Simulation summary

bare (110)-oriented tungsten surface, W atom (in Cl4W; bonded to 4 Cl, and to 4 W of the surface) of reacted WCl6 (split into Cl4W (on W) and 2 × Cl (on W)), coverage 0.88 per nm²
functional: r2SCAN ΔSCF on r2SCAN+rVV10 geometries
remark: not checked against measurements; other products may be lower; less sure for a transition metal in a compound
shift in W 4f7/2 core ionisation energy (binding energy plus adsorbate-free surface work function) relative to tungsten attached to 6 Cl in WCl₆ gas: -6.61 eV
initial-state W 4f7/2 binding energy shift (vs. W bound to 6 Cl in gaseous WCl₆, work function of the adsorbate-free surface added): -3.57 eV
final-state (FS) term of the W 4f7/2 CLS (ref. W bound to 6 Cl in WCl₆ gas, adsorbate-free surface WF added): -3.04 eV